Computed values

Compound & Space group & Functional & Remark & Result \\
\hline
FeNiRh2 & I4/mmm & r2SCAN meta-GGA & - & average Bader volume of Fe 9.9 Å3; average Bader volume of Ni 10.6 Å3; average Bader volume of Rh 15.2 Å3 \\
cubic IK$_2$O$_6$Tb & Fm$\bar{3}$m & HSE06 hybrid DFT & 4f levels left out & calculated electronic band gap 4.24 eV \\
tetragonal CrIn$_5$Zr & P4/mmm & r2SCAN meta-GGA & - & V/N 22.4 A^3/atom \\
LaMn3Sc4O12 & Im-3 & r²SCAN+U & - & E above hull 52 meV per atom; mass density 4.89 g/cm3 \\